Simulation summary

According to PBEsol, the B atom at the [1-100]-axis symmetric tilt grain boundary on the (11-23) plane of hcp Ru (one solute atom per 0.83 nm²) (remark: only its sign in r2SCAN was checked against measurements) has a Rice-Wang change in the work of separation per solute atom (negative if embrittling) (solute left where the cleavage finds it) of 0.25 eV.

At the CCSD(T)//PBE0-D3(BJ) level, the gas-phase reaction InMe2(StBu) → InMe2 + StBu (remark: not checked against measurements) shows a bond dissociation enthalpy at 298 K of 313.8 kJ/mol.

At the HSE06 on r²SCAN geometries level, an O atom (bonded to 1 Ga and 2 Zn at 1.87 to 2.05 Å) in non-crystalline InGaZnO4 (defect-free, quenched sample 4) (remark: such values missed their lab check; a learned potential made the glass) shows a quadrupole coupling C_Q of ¹⁷O of 3.34 MHz.

According to rev-vdW-DF2//r²SCAN+rVV10, Zr(NEtMe)4 adsorbed on amorphous Al2O3 with 7.2 OH per nm² (coverage 0.45 per nm², reacted: ZrC12H33N4 (with H from the surface, on O)) (remark: not checked against measurements; one small patch, and a learned potential made the glass; the surface is metastable, as it has a lower form; other products may be lower) has a reactive adsorption energy from the gas (negative if exothermic) of -2.30 eV.